Simulation summary

## PbYb [#123], (110)-oriented surface, 5.0 Å slab
r²SCAN results
calculated band gap: 0.0 eV

## ordered GaP0.25As0.625Sb0.125 [#6], Zn at the Ga position (site 5 of 8), substituted fraction x = 1/16
r2SCAN+rVV10+SOC results
remark: doubtful: it includes the strain energy of another functional's geometry
substitution energy: 0.5 eV

## Sc3GeTe2 [Fddd], (001) surface, 12.0 Å film
HSE results
work function: 3.6 eV

## B3PAsSb [Cm]
r²SCAN results
lattice constant a: 11.38 Å
lattice constant b: 3.426 Å
lattice constant c: 4.865 Å